r2SCAN predicts that a neutral Al-on-Ga antisite (site 3 of 5) in Ga7AlSb8 (Pmm2) (32-atom cell, from the pure elements) has a defect formation enthalpy ΔHf of -0.05 eV. PBEsol predicts that orthorhombic AuCu2Zn (Pmmm) has an average DOS within approximately ±0.4 eV of the Fermi level of 0.286 states/eV per atom. PBEsol predicts that Mo_{V} in cubic V2W (Fd-3m) (1 out of 16) has an average DOS within approximately ±0.4 eV of the Fermi level of 0.773 states/eV per atom. LDA gives a (100) surface slab of Na3H2I (ca. 9 Å thick, in the ordered crystal's own setting, outermost Na sites occupied by Rb) a computed lowest direct bandgap of 2.900 eV. rev-vdW-DF2 predicts that Ag_{Hf} in cotunnite HfO2 (1 out of 8) has a total magnetic moment per cell of 0.995 Bohr magnetons and a largest atomic spin magnetic moment of 0.245 Bohr magnetons. optB86b-vdW gives a neutral Ag interstitial in SrAgCuGe2 (I-4m2) (25-atom cell, from the pure elements) (remark: doubtful: it includes the strain energy of another functional's geometry) a defect formation enthalpy ΔHf of 1.84 eV. LDA predicts that K substituting for La in La3TiBi5 (P63/mcm) (1 in 12) (remark: doubtful) has an average DOS within approximately ±0.4 eV of the Fermi level of 0.416 states/eV per atom. PBEsol predicts that Hf substituting for Au in β-Ti3Au (Pm-3n) (1 in 8) has a substitution energy of 2.59 eV.